{"formula": "diamond cubic Si", "sg": "Fd-3m", "case": "Sb on a lattice site complexed with C on a lattice site, charge 0, spin 1/2, about C3v symmetry, nucleus: Si with 3 Si at 2.34 Å and 1 Sb at 2.57 Å, 4.32 Å from the atom with the most spin, mean of 3 alike", "xc": "hybrid DFT (HSE06)", "spin-up minus spin-down electron count in the atom's Voronoi cell [electrons]": 0.048, "integrated s spin density inside the atomic PAW sphere [electrons]": 0.001, "PAW-sphere p spin population of the atom [electrons]": 0.011, "d-orbital spin population in the atom's PAW sphere [electrons]": 0.002}